DFT results

GFN1-xTB (tight binding) predicts that B replacing Si in cubic C1 Ge3 Si4 (space group P4̄3m) (1 in 16) has a mean density of states in a window of roughly ±0.4 eV centred on E_F of 0.246 states/eV per atom.
PBE+D3(BJ) gives a neutral vacant Nb site in hexagonal Mo1 Nb1 S4 (space group P6̄m2) (24-atom cell) a mean density of states in a window of roughly ±0.4 eV centred on E_F of 0.280 states/eV per atom.
DFT (PBE) predicts that orthorhombic Ba1 Fe2 S3 (space group Cmcm) (remark: doubtful) has a mean density of states in a window of roughly ±0.4 eV centred on E_F of 0.644 states/eV per atom.
LDA+SOC gives Pt3Al7 (space group Im-3m) (remark: doubtful: the k-mesh, or the interpolation on it, may be too coarse) a mean density of states in a window of roughly ±0.4 eV centred on E_F of 0.265 states/eV per atom.
DFT (PBEsol) gives Ga replacing Li in tetragonal Cu2 Li1 Ni1 (space group P4/mmm) (1 in 8) a mean density of states in a window of roughly ±0.4 eV centred on E_F of 0.400 states/eV per atom.
rSCAN predicts that AgPb3 (space group Fm-3m) has a mean density of states in a window of roughly ±0.4 eV centred on E_F of 0.579 states/eV per atom.
DFT (PBEsol) gives tetragonal Cd2 S2 Se1 Sn1 (space group I4mm) (remark: doubtful) a mean density of states in a window of roughly ±0.4 eV centred on E_F of 0.152 states/eV per atom.
DFT (LDA) gives orthorhombic Co1 Ni3 Si4 (space group Pmn2₁) a mean density of states in a window of roughly ±0.4 eV centred on E_F of 0.289 states/eV per atom.
DFT (PBEsol) gives an isolated sheet of Ge1 S4 Se4 Ti3 a mean density of states in a window of roughly ±0.4 eV centred on E_F of 0.237 states/eV per atom.
DFT (r2SCAN) gives a neutral Hf vacancy in Hf3As2S3 (space group P-62m) (24-atom cell) (remark: doubtful: the average over energy may be far from the value at the Fermi level itself, and can even change the other way) a mean density of states in a window of roughly ±0.4 eV centred on E_F of 0.101 states/eV per atom.
DFT (PBEsol) predicts that In replacing Ge (site 2 of 2) in rhombohedral C3 Ge2 Si3 Sn2 (space group R3m) (12.5% In) has a mean density of states in a window of roughly ±0.4 eV centred on E_F of 0.122 states/eV per atom.
vdW-DF-C09 predicts that neutral antisite Mo on the Te sublattice in hexagonal Mo1 Se2 Ta1 Te2 (space group P6̄m2) (24-atom cell) has a mean density of states in a window of roughly ±0.4 eV centred on E_F of 0.328 states/eV per atom.